Computed values

compound; symmetry; method; result; experiment
La2NiAs; Cmcm, orthorhombic; r2SCAN+rVV10; absorptive part ε2 of the interband dielectric function averaged from 800 to 2500 nm 20; -
C6H14N4S2; P-1, triclinic; r2SCAN+rVV10; "Pugh's ratio B/G 2.30; longitudinal wave velocity 3.87 km/s; transverse sound velocity 2.03 km/s; average speed of sound 2.27 km/s; Debye temperature TD 315 K; theoretical minimum κL 0.95 W/(m K)"; -
U2MnC3; Immm, orthorhombic; DFT-r2SCAN; net magnetic moment μ 0.00 μB/atom; -
Sc3Ag4Al4; Immm, orthorhombic; DFT-r2SCAN; "plasma frequency ωp 3.99 eV; Fermi-surface rms average of vF 4.63 ×10⁵ m/s; product of electrical resistivity ρ and carrier mean free path λ 16.0 ×10⁻¹⁶ Ω m²; minimum plasma frequency 2.44 eV; maximum Drude plasma frequency 5.41 eV; best-axis ρλ 9.84 ×10⁻¹⁶ Ω m²"; -
CrSbS3; Pnma; r2SCAN+rVV10; "mean Bader basin volume V_Bader of Cr 9.8 Å3; mean Bader basin volume V_Bader of Sb 21.2 Å3; mean Bader basin volume V_Bader of S 23.6 Å3"; -
ZrCo4Ga3; R-3m, rhombohedral; DFT-r2SCAN; bulk elastic modulus 161 GPa; -
Tl2AgNp3S8; Cm; r2SCAN+rVV10; "conduction-band effective mass along b 0.68 m₀; electron effective mass along a direction 28° from [101] 9.2 m₀; electron effective mass along a direction 6° from [10−1] 29 m₀"; -
SrCuScTe2S; Cmcm; DFT-HSE06; calculated electronic band gap 1.05 eV; -
ZnGa2Cl6; C2/c, monoclinic; r2SCAN+rVV10 shifted to the HSE06 gap; "direct absorption edge (α = 1 μm⁻¹) 4.63 eV; calculated excess of the optical onset over the energy gap 0.00 eV; direct absorption edge (α = 10 μm⁻¹) 4.88 eV; direct absorption coefficient at 589 nm 0.00 per μm; theoretical maximum power conversion efficiency of a 0.5 μm thick solar cell from direct absorption 0.0 %"; -
Au4Ge; Cmmm, orthorhombic; DFT-r2SCAN; "average Bader charge of Au -0.16 e; average Bader charge of Ge 0.62 e"; -
Sc3ZnAl2; P4/mmm, tetragonal; DFT-r2SCAN; "plasma frequency ωp 3.39 eV; Fermi-surface rms average of vF 4.13 ×10⁵ m/s; product of electrical resistivity ρ and carrier mean free path λ 19.2 ×10⁻¹⁶ Ω m²; minimum plasma frequency 2.80 eV; maximum Drude plasma frequency 3.65 eV; best-axis ρλ 16.6 ×10⁻¹⁶ Ω m²"; -
SrAcCoO4; Ama2, orthorhombic; r2SCAN+U; "magnetization 0.24 T; degree of spin polarisation at the Fermi energy 100 %"; -
AuIn2Ga; R3m, rhombohedral; DFT-r2SCAN; DOS at EF with SOC 0.34 per eV per atom; -
TlGdZnS3; Cmcm, orthorhombic; r2SCAN+rVV10; "electron m* (∥ a) 1.4 m₀; conduction-band effective mass along b 3.0 m₀; electron mass parallel to the c-axis 3.1 m₀"; -
Pb2EuI6; R-3m, rhombohedral; r2SCAN+rVV10; "average Bader charge of Pb 1.00 e; average Bader charge of Eu 1.46 e; average Bader charge of I -0.58 e"; -
Ca5Pt2Ge; I4/mcm, tetragonal; DFT-r2SCAN; "Pt 5d orbital occupancy per atom 9.5; DOS-weighted average of E − EF over occupied Pt 5d states -3.22 eV; Ge 4s orbital occupancy per atom 1.8; DOS-weighted average of E − EF over occupied Ge 4s states -8.03 eV; Ge 4p orbital occupancy per atom 4.2; DOS-weighted average of E − EF over occupied Ge 4p states -1.66 eV"; -
MnFeCo2; Imm2, orthorhombic; DFT-r2SCAN; "average Bader charge of Mn 0.41 e; average Bader charge of Fe 0.16 e; average Bader charge of Co -0.28 e"; -
C3H9ClOPdS; P21/c; r2SCAN+rVV10; "mean Bader basin volume V_Bader of Pd 20.4 Å3; mean Bader basin volume V_Bader of H 6.1 Å3; mean Bader basin volume V_Bader of C 11.1 Å3; mean Bader basin volume V_Bader of O 18.2 Å3; mean Bader basin volume V_Bader of S 10.6 Å3; mean Bader basin volume V_Bader of Cl 27.7 Å3"; -
FeV3(PO4)6; R3; r2SCAN+U; "O 2p orbital occupancy per atom 4.9; O 2p-band center vs. VBM (occupied states) -3.09 eV"; -
BaIn2PaCl8; Pmmm; DFT-HSE06; calculated electronic band gap 2.74 eV; -
Li2EuGeSe3S; Cm, monoclinic; DFT-r2SCAN; "energy above the hull (EAH) 4 meV/atom; atomisation energy per atom 3.78 eV per atom; D_calc 4.59 g/cc"; -
NaLuCu2P2; P-3m1; DFT-r2SCAN; "bare Drude plasma energy 2.36 eV; minimum Drude plasma frequency over polarization directions 1.46 eV; energy of the lowest plasmon mode 0.76 eV; spectral width of the transmission window above the plasmon 0.61 eV; total solar absorptance of an opaque surface 62 %; daylight transmission at 10 nm thickness 25 %"; -
NiTe; R-3m, rhombohedral; r2SCAN+rVV10; "shear elastic modulus 21.9 GPa; E 57.0 GPa; Poisson's ratio 0.30; D_calc 7.37 g/cc; bulk modulus 46.3 GPa; universal anisotropy index A^U 0.46"; "NiTe (NiAs type, P63/mmc): density 8.37 g/cm³ (powder, X-ray density); NiTe (P63/mmc): bulk modulus 103 GPa"
Mg14GaBi; Amm2, orthorhombic; DFT-r2SCAN; worst-axis ρ0λ 16.7 ×10⁻¹⁶ Ω m²; -